DFT results

| Compound | Symmetry | Method | Energy of formation [eV per atom] |
|---|---|---|---|
| As1 Cu1 Se4 Zn1 | I-4 | r²SCAN+rVV10 | -0.29 |
| LiAuAs2Te4 | C2/m | r²SCAN+rVV10 | -0.20 |